Simulation summary

Formula; System; Method; Remark; Result
solid In(hfac)(Me)2; molecular crystal, space group I41/a, 8 formula units per primitive cell, an ordered model of a disordered crystal; r²SCAN+rVV10//rev-vdW-DF2; "the same calculation in rev-vdW-DF2 missed its lab check on differences between like compounds; melting and decomposition are ignored; the volume may be wrong, to judge by measurements; a free molecule has an imaginary mode"; "vapour pressure at -50 °C expressed as log₁₀(p/Pa) -5.7; vapour pressure at 0 °C expressed as log₁₀(p/Pa) -1.3; vapour pressure at 25 °C expressed as log₁₀(p/Pa) 0.3; vapour pressure at 50 °C expressed as log₁₀(p/Pa) 1.7; sublimation temperature at 1 Torr vapor pressure 333 K"
solid In(C9H11F6N2O)(Me)2 (C9H11F6N2O has SMILES CN(C)CCN=C(C=C([O-])C(F)(F)F)C(F)(F)F); molecular crystal, sp. gr. P21/c, Z_prim = 4, one ordered configuration of the disordered crystal; PBE0-D4//rev-vdW-DF2; "the same calculation in rev-vdW-DF2 missed its lab check on differences between like compounds; melting and decomposition are ignored; this method overstates metal-organics' vapor pressures, on average over tenfold"; "vapour pressure at 25 °C expressed as log₁₀(p/Pa) 1.3; vapour pressure at 50 °C expressed as log₁₀(p/Pa) 2.5; vapour pressure at 100 °C expressed as log₁₀(p/Pa) 4.5; vapour pressure at 150 °C expressed as log₁₀(p/Pa) 5.9; sublimation temperature at 1 Torr vapor pressure 315 K"
solid W(C4H6)3 (C4H6 has SMILES C=CC=C); P63/m molecular crystal, 2 f.u. per primitive unit cell, hypothetical packing using the Mo analogue as template, disorder reduced to one ordered configuration; rev-vdW-DF2; "this method missed its lab check on differences between like compounds; melting and decomposition are ignored; this method overstates metal-organics' vapor pressures, on average over tenfold; this functional's sublimation energies depend on the pseudopotentials"; "vapour pressure at 25 °C expressed as log₁₀(p/Pa) -1.5; vapour pressure at 75 °C expressed as log₁₀(p/Pa) 0.8; vapour pressure at 125 °C expressed as log₁₀(p/Pa) 2.5; vapour pressure at 175 °C expressed as log₁₀(p/Pa) 3.8; sublimation temperature at 1 Torr vapor pressure 387 K"
solid Cr(C6H6)(CO)3; molecular crystal, space group P21/m, 2 formula units per primitive cell; r²SCAN-D4//rev-vdW-DF2; "the same calculation in rev-vdW-DF2 missed its lab check on differences between like compounds; melting and decomposition are ignored; this method overstates metal-organics' vapor pressures, on average over tenfold"; "vapour pressure at 25 °C expressed as log₁₀(p/Pa) -1.5; vapour pressure at 50 °C expressed as log₁₀(p/Pa) -0.2; vapour pressure at 100 °C expressed as log₁₀(p/Pa) 1.9; vapour pressure at 150 °C expressed as log₁₀(p/Pa) 3.4; sublimation temperature at 1 Torr vapor pressure 381 K"
solid Zr(C8H13O3)4 (C8H13O3 has SMILES CC([O-])=CC(=O)OC(C)(C)C); I41/a molecular crystal with 2 formula units in the primitive unit cell; r²SCAN+rVV10//rev-vdW-DF2; "the same calculation in rev-vdW-DF2 missed its lab check on differences between like compounds; melting and decomposition are ignored; a very soft mode may overstate the entropy and pressure"; "vapour pressure at 25 °C expressed as log₁₀(p/Pa) -13.6; vapour pressure at 200 °C expressed as log₁₀(p/Pa) -0.5; vapour pressure at 250 °C expressed as log₁₀(p/Pa) 1.6; vapour pressure at 300 °C expressed as log₁₀(p/Pa) 3.4; sublimation temperature at 1 Torr vapor pressure 536 K"
crystalline Ga(NH3)Cl3; molecular crystal, space group Pbca, 8 formula units per primitive cell, hypothetical packing copied from the Al analogue; r²SCAN+rVV10//rev-vdW-DF2; "the same calculation in rev-vdW-DF2 missed its lab check on differences between like compounds; melting and decomposition are ignored; a free molecule has an imaginary mode"; "vapour pressure at 25 °C expressed as log₁₀(p/Pa) -4.5; vapour pressure at 100 °C expressed as log₁₀(p/Pa) -0.7; vapour pressure at 150 °C expressed as log₁₀(p/Pa) 1.2; vapour pressure at 200 °C expressed as log₁₀(p/Pa) 2.6; sublimation temperature at 1 Torr vapor pressure 456 K"
solid Cu(C5H2F7N2)2 (C5H2F7N2 has SMILES N=C(C(F)=C([NH-])C(F)(F)F)C(F)(F)F); P21/c molecular crystal with 2 formula units in the primitive unit cell; PBE0-D4//rev-vdW-DF2; "the same calculation in rev-vdW-DF2 missed its lab check on differences between like compounds; melting and decomposition are ignored; this method overstates metal-organics' vapor pressures, on average over tenfold"; "vapour pressure at 25 °C expressed as log₁₀(p/Pa) -0.3; vapour pressure at 50 °C expressed as log₁₀(p/Pa) 1.2; vapour pressure at 100 °C expressed as log₁₀(p/Pa) 3.5; vapour pressure at 150 °C expressed as log₁₀(p/Pa) 5.3; sublimation temperature at 1 Torr vapor pressure 342 K"
solid In(py)Br3; molecular crystal, space group Pbca, 8 formula units per primitive cell; PBE0-D4//rev-vdW-DF2; "the same calculation in rev-vdW-DF2 missed its lab check on differences between like compounds; melting and decomposition are ignored; this method overstates metal-organics' vapor pressures, on average over tenfold; the crystal's structure is less sure, from a coarse mesh; a very soft mode may overstate the entropy and pressure"; "vapour pressure at 25 °C expressed as log₁₀(p/Pa) -4.6; vapour pressure at 100 °C expressed as log₁₀(p/Pa) -0.6; vapour pressure at 150 °C expressed as log₁₀(p/Pa) 1.3; vapour pressure at 200 °C expressed as log₁₀(p/Pa) 2.8; sublimation temperature at 1 Torr vapor pressure 449 K"
solid Ti(C5H5)(NMe2)2Cl; molecular crystal, space group P21/c, 4 formula units per primitive cell; PBE0-D4//rev-vdW-DF2; "the same calculation in rev-vdW-DF2 missed its lab check on differences between like compounds; melting and decomposition are ignored; this method overstates metal-organics' vapor pressures, on average over tenfold"; "vapour pressure at 25 °C expressed as log₁₀(p/Pa) 1.7; vapour pressure at 75 °C expressed as log₁₀(p/Pa) 3.7; vapour pressure at 125 °C expressed as log₁₀(p/Pa) 5.2; sublimation temperature at 1 Torr vapor pressure 308 K"
solid Hf(C13H14)(OMe)(Me) (C13H14 has SMILES CC(C)(c1ccc[cH-]1)c1ccc[cH-]1); P21/c molecular solid, 4 f.u. in each primitive cell, hypothetical packing borrowed from the analogous zirconium compound; r²SCAN+rVV10//rev-vdW-DF2; "the same calculation in rev-vdW-DF2 missed its lab check on differences between like compounds; melting and decomposition are ignored"; "vapour pressure at 25 °C expressed as log₁₀(p/Pa) -3.1; vapour pressure at 75 °C expressed as log₁₀(p/Pa) -0.2; vapour pressure at 125 °C expressed as log₁₀(p/Pa) 1.9; vapour pressure at 175 °C expressed as log₁₀(p/Pa) 3.5; sublimation temperature at 1 Torr vapor pressure 405 K"
solid Li8(OtBu)8; I-4 phase, molecular solid, 1 formula unit in each primitive cell; rev-vdW-DF2; "this method missed its lab check on differences between like compounds; melting and decomposition are ignored; this method overstates metal-organics' vapor pressures, on average over tenfold; the crystal's structure is less sure, from a coarse mesh; this functional's sublimation energies depend on the pseudopotentials"; "vapour pressure at 25 °C expressed as log₁₀(p/Pa) -10.7; vapour pressure at 200 °C expressed as log₁₀(p/Pa) 0.4; vapour pressure at 250 °C expressed as log₁₀(p/Pa) 2.2; vapour pressure at 300 °C expressed as log₁₀(p/Pa) 3.7; sublimation temperature at 1 Torr vapor pressure 520 K"
solid Al(iPr-amd)3; molecular crystal, space group R3, 1 formula unit per primitive cell, hypothetical packing copied from the In analogue, an ordered model of a disordered crystal; PBE0-D4//rev-vdW-DF2; "the same calculation in rev-vdW-DF2 missed its lab check on differences between like compounds; melting and decomposition are ignored; this method overstates metal-organics' vapor pressures, on average over tenfold"; "vapour pressure at 25 °C expressed as log₁₀(p/Pa) -0.6; vapour pressure at 125 °C expressed as log₁₀(p/Pa) 4.2; vapour pressure at 175 °C expressed as log₁₀(p/Pa) 5.8; vapour pressure at 225 °C expressed as log₁₀(p/Pa) 7.0; sublimation temperature at 1 Torr vapor pressure 348 K"
solid Gd(iPr-guan)3; P-1 molecular crystal with 2 formula units in the primitive unit cell; rev-vdW-DF2; "this method missed its lab check on differences between like compounds; melting and decomposition are ignored; this method overstates metal-organics' vapor pressures, on average over tenfold; this functional's sublimation energies depend on the pseudopotentials"; "vapour pressure at 25 °C expressed as log₁₀(p/Pa) -7.2; vapour pressure at 150 °C expressed as log₁₀(p/Pa) 0.4; vapour pressure at 200 °C expressed as log₁₀(p/Pa) 2.3; vapour pressure at 250 °C expressed as log₁₀(p/Pa) 3.9; sublimation temperature at 1 Torr vapor pressure 467 K"
solid Ga(C7H9N)Cl3 (C7H9N has SMILES Cc1cncc(C)c1); molecular crystal, space group P-1, 2 formula units per primitive cell; r²SCAN-D4//rev-vdW-DF2; "the same calculation in rev-vdW-DF2 missed its lab check on differences between like compounds; melting and decomposition are ignored; this method overstates metal-organics' vapor pressures, on average over tenfold; a very soft mode may overstate the entropy and pressure"; "vapour pressure at 25 °C expressed as log₁₀(p/Pa) -2.7; vapour pressure at 100 °C expressed as log₁₀(p/Pa) 1.2; vapour pressure at 150 °C expressed as log₁₀(p/Pa) 3.0; vapour pressure at 200 °C expressed as log₁₀(p/Pa) 4.4; sublimation temperature at 1 Torr vapor pressure 398 K"
crystalline Ta2Br10; C2/m molecular crystal with 3 formula units in the primitive unit cell; PBE0-D4//rev-vdW-DF2; "the same calculation in rev-vdW-DF2 missed its lab check on differences between like compounds; melting and decomposition are ignored"; "vapour pressure at 25 °C expressed as log₁₀(p/Pa) -1.6; vapour pressure at 75 °C expressed as log₁₀(p/Pa) 0.8; vapour pressure at 125 °C expressed as log₁₀(p/Pa) 2.6; vapour pressure at 175 °C expressed as log₁₀(p/Pa) 4.0; sublimation temperature at 1 Torr vapor pressure 384 K"
solid Nb4F20; molecular crystal, space group C2/m, 1 formula unit per primitive cell; r²SCAN+rVV10//rev-vdW-DF2; "the same calculation in rev-vdW-DF2 missed its lab check on differences between like compounds; melting and decomposition are ignored"; "vapour pressure at -25 °C expressed as log₁₀(p/Pa) -7.7; vapour pressure at 25 °C expressed as log₁₀(p/Pa) -4.0; vapour pressure at 75 °C expressed as log₁₀(p/Pa) -1.3; sublimation temperature at 1 Torr vapor pressure 444 K"
solid Cu(hfac)2; molecular crystal, space group P-1, 1 formula unit per primitive cell; r²SCAN-D4//rev-vdW-DF2; "the same calculation in rev-vdW-DF2 missed its lab check on differences between like compounds; melting and decomposition are ignored; this method overstates metal-organics' vapor pressures, on average over tenfold; a very soft mode may overstate the entropy and pressure"; "vapour pressure at 0 °C expressed as log₁₀(p/Pa) -2.8; vapour pressure at 25 °C expressed as log₁₀(p/Pa) -1.0; vapour pressure at 50 °C expressed as log₁₀(p/Pa) 0.6; vapour pressure at 100 °C expressed as log₁₀(p/Pa) 3.0; sublimation temperature at 1 Torr vapor pressure 353 K"
solid CH3NOSi (SMILES O=C=N[SiH3]); crystalline molecular solid, Pnma symmetry, primitive-cell Z = 4; r²SCAN+rVV10//rev-vdW-DF2; "the same calculation in rev-vdW-DF2 missed its lab check on differences between like compounds; melting and decomposition are ignored; a very soft mode may overstate the entropy and pressure"; "vapour pressure at -150 °C expressed as log₁₀(p/Pa) -5.2; vapour pressure at -100 °C expressed as log₁₀(p/Pa) 0.6; vapour pressure at -50 °C expressed as log₁₀(p/Pa) 3.7; vapour pressure at 25 °C expressed as log₁₀(p/Pa) 6.4; sublimation temperature at 1 Torr vapor pressure 194 K"
solid In2(C7H17N2O)2(Me)4 (C7H17N2O has SMILES CN(C)CC([O-])CN(C)C); molecular crystal, space group P-1, 1 formula unit per primitive cell, an ordered model of a disordered crystal; r²SCAN+rVV10//rev-vdW-DF2; "the same calculation in rev-vdW-DF2 missed its lab check on differences between like compounds; melting and decomposition are ignored; a very soft mode may overstate the entropy and pressure"; "vapour pressure at 25 °C expressed as log₁₀(p/Pa) -8.5; vapour pressure at 150 °C expressed as log₁₀(p/Pa) -0.9; vapour pressure at 200 °C expressed as log₁₀(p/Pa) 1.0; vapour pressure at 250 °C expressed as log₁₀(p/Pa) 2.5; sublimation temperature at 1 Torr vapor pressure 510 K"
solid Ga(C2H7N)H3 (C2H7N has SMILES CNC); molecular crystal, space group C2/c, 4 formula units per primitive cell; r²SCAN+rVV10//rev-vdW-DF2; "the same calculation in rev-vdW-DF2 missed its lab check on differences between like compounds; melting and decomposition are ignored"; "vapour pressure at -25 °C expressed as log₁₀(p/Pa) -0.9; vapour pressure at 25 °C expressed as log₁₀(p/Pa) 1.7; vapour pressure at 75 °C expressed as log₁₀(p/Pa) 3.5; sublimation temperature at 1 Torr vapor pressure 309 K"
solid Zn4(dmae)4(Me)4; molecular crystal, space group P42/n, 2 formula units per primitive cell; rev-vdW-DF2; "this method missed its lab check on differences between like compounds; melting and decomposition are ignored; this method overstates metal-organics' vapor pressures, on average over tenfold; this functional's sublimation energies depend on the pseudopotentials"; "vapour pressure at 25 °C expressed as log₁₀(p/Pa) -5.3; vapour pressure at 150 °C expressed as log₁₀(p/Pa) 0.9; vapour pressure at 200 °C expressed as log₁₀(p/Pa) 2.4; vapour pressure at 250 °C expressed as log₁₀(p/Pa) 3.6; sublimation temperature at 1 Torr vapor pressure 463 K"
crystalline ZnCl2; framework structure, space group P21/c, 12 formula units per primitive cell; PBE0-D4//rev-vdW-DF2; "the same calculation in rev-vdW-DF2 missed its lab check on differences between like compounds; melting and decomposition are ignored"; "vapour pressure at 25 °C expressed as log₁₀(p/Pa) -11.5; vapour pressure at 250 °C expressed as log₁₀(p/Pa) -0.8; vapour pressure at 300 °C expressed as log₁₀(p/Pa) 0.4; vapour pressure at 350 °C expressed as log₁₀(p/Pa) 1.5; sublimation temperature at 1 Torr vapor pressure 661 K"
solid palladium 2,4-pentanedionate (Pd(C5H7O2)2); P21/c molecular crystal with 2 formula units in the primitive unit cell; r²SCAN+rVV10//rev-vdW-DF2; "the same calculation in rev-vdW-DF2 missed its lab check on differences between like compounds; melting and decomposition are ignored"; "vapour pressure at 25 °C expressed as log₁₀(p/Pa) -6.2; vapour pressure at 100 °C expressed as log₁₀(p/Pa) -1.5; vapour pressure at 150 °C expressed as log₁₀(p/Pa) 0.7; vapour pressure at 200 °C expressed as log₁₀(p/Pa) 2.4; sublimation temperature at 1 Torr vapor pressure 465 K"
solid Zn(hmds)2; P21/c molecular crystal with 4 formula units in the primitive unit cell; r²SCAN-D4//rev-vdW-DF2; "the same calculation in rev-vdW-DF2 missed its lab check on differences between like compounds; melting and decomposition are ignored; this method overstates metal-organics' vapor pressures, on average over tenfold; a very soft mode may overstate the entropy and pressure"; "vapour pressure at 25 °C expressed as log₁₀(p/Pa) 1.5; vapour pressure at 75 °C expressed as log₁₀(p/Pa) 4.0; vapour pressure at 125 °C expressed as log₁₀(p/Pa) 5.8; sublimation temperature at 1 Torr vapor pressure 309 K"
solid Co(iPr-amd)2; molecular crystal, space group C2/c, 2 formula units per primitive cell, an ordered model of a disordered crystal; r²SCAN+rVV10//rev-vdW-DF2; "the same calculation in rev-vdW-DF2 missed its lab check on differences between like compounds; melting and decomposition are ignored"; "vapour pressure at 25 °C expressed as log₁₀(p/Pa) -1.9; vapour pressure at 75 °C expressed as log₁₀(p/Pa) 1.2; vapour pressure at 125 °C expressed as log₁₀(p/Pa) 3.5; sublimation temperature at 1 Torr vapor pressure 366 K"
solid Mo2(O2CCF3)4; molecular crystal, space group P-1, 1 formula unit per primitive cell; r²SCAN-D4//rev-vdW-DF2; "the same calculation in rev-vdW-DF2 missed its lab check on differences between like compounds; melting and decomposition are ignored; this method overstates metal-organics' vapor pressures, on average over tenfold; a very soft mode may overstate the entropy and pressure"; "vapour pressure at 25 °C expressed as log₁₀(p/Pa) -4.5; vapour pressure at 50 °C expressed as log₁₀(p/Pa) -2.7; vapour pressure at 100 °C expressed as log₁₀(p/Pa) 0.2; vapour pressure at 150 °C expressed as log₁₀(p/Pa) 2.4; sublimation temperature at 1 Torr vapor pressure 415 K"
crystalline AsF5; P63/mmc molecular crystal with 2 formula units in the primitive unit cell; r²SCAN-D4//rev-vdW-DF2; "the same calculation in rev-vdW-DF2 missed its lab check on differences between like compounds; melting and decomposition are ignored"; "vapour pressure at -175 °C expressed as log₁₀(p/Pa) -7.4; vapour pressure at -125 °C expressed as log₁₀(p/Pa) -0.5; vapour pressure at -75 °C expressed as log₁₀(p/Pa) 2.8; vapour pressure at 25 °C expressed as log₁₀(p/Pa) 6.1; sublimation temperature at 1 Torr vapor pressure 185 K"
solid W(C2HF2N)(CO)5 (C2HF2N has SMILES [C-]#[N+]C(F)F); molecular crystal, space group P-1, 2 formula units per primitive cell, hypothetical packing copied from the Cr analogue; PBE0-D4//rev-vdW-DF2; "the same calculation in rev-vdW-DF2 missed its lab check on differences between like compounds; melting and decomposition are ignored; this method overstates metal-organics' vapor pressures, on average over tenfold; a very soft mode may overstate the entropy and pressure"; "vapour pressure at -50 °C expressed as log₁₀(p/Pa) -1.4; vapour pressure at 0 °C expressed as log₁₀(p/Pa) 2.3; vapour pressure at 25 °C expressed as log₁₀(p/Pa) 3.7; vapour pressure at 50 °C expressed as log₁₀(p/Pa) 4.9; sublimation temperature at 1 Torr vapor pressure 270 K"
crystalline Ru(C5H5)2; crystalline molecular solid, Pnma symmetry, primitive-cell Z = 4; rev-vdW-DF2; "this method missed its lab check on differences between like compounds; melting and decomposition are ignored; this method overstates metal-organics' vapor pressures, on average over tenfold; this functional's sublimation energies depend on the pseudopotentials"; "vapour pressure at 25 °C expressed as log₁₀(p/Pa) -0.2; vapour pressure at 75 °C expressed as log₁₀(p/Pa) 1.9; vapour pressure at 125 °C expressed as log₁₀(p/Pa) 3.5; sublimation temperature at 1 Torr vapor pressure 354 K"
solid Zr2(C6H18N4Si)2(NMe2)4 (C6H18N4Si has SMILES CN(C)[Si]([N-2])(N(C)C)N(C)C); C2/c molecular crystal with 2 formula units in the primitive unit cell; rev-vdW-DF2; "this method missed its lab check on differences between like compounds; melting and decomposition are ignored; this method overstates metal-organics' vapor pressures, on average over tenfold; this functional's sublimation energies depend on the pseudopotentials"; "vapour pressure at 25 °C expressed as log₁₀(p/Pa) -9.9; vapour pressure at 175 °C expressed as log₁₀(p/Pa) 0.1; vapour pressure at 225 °C expressed as log₁₀(p/Pa) 2.0; vapour pressure at 275 °C expressed as log₁₀(p/Pa) 3.6; sublimation temperature at 1 Torr vapor pressure 501 K"
solid Cu(C14H28N3OS)2 (C14H28N3OS has SMILES CC(C)N(C(=O)N=C([S-])N(C(C)C)C(C)C)C(C)C); P-1 phase, molecular solid, 1 formula unit in each primitive cell; PBE0-D4//rev-vdW-DF2; "the same calculation in rev-vdW-DF2 missed its lab check on differences between like compounds; melting and decomposition are ignored; this method overstates metal-organics' vapor pressures, on average over tenfold; a very soft mode may overstate the entropy and pressure"; "vapour pressure at 25 °C expressed as log₁₀(p/Pa) -7.5; vapour pressure at 200 °C expressed as log₁₀(p/Pa) 3.5; vapour pressure at 250 °C expressed as log₁₀(p/Pa) 5.3; vapour pressure at 300 °C expressed as log₁₀(p/Pa) 6.8; sublimation temperature at 1 Torr vapor pressure 440 K"
solid SiF4; molecular crystal, space group I-43m, 1 formula unit per primitive cell, hypothetical packing copied from the Ge analogue; r²SCAN-D4//rev-vdW-DF2; "the same calculation in rev-vdW-DF2 missed its lab check on differences between like compounds; melting and decomposition are ignored"; "vapour pressure at -175 °C expressed as log₁₀(p/Pa) -7.6; vapour pressure at -125 °C expressed as log₁₀(p/Pa) -0.7; vapour pressure at -75 °C expressed as log₁₀(p/Pa) 2.7; vapour pressure at 25 °C expressed as log₁₀(p/Pa) 5.9; sublimation temperature at 1 Torr vapor pressure 187 K"